TiSi2O6 (#21) was studied in PBEsol, where its orientationally averaged effective hole mass (harmonic average) equals 2.113 mₑ.

Within PBEsol, YScGa4N6 (#8) (+1.6% biaxial strain in (100), no Poisson relaxation) is found to have an orientationally averaged effective hole mass (harmonic average) of 1.403 mₑ, an energy relative to the unstrained structure of 6.753 meV atom⁻¹ and an avg. in-plane stress (+ = tension) of 5.337 GPa.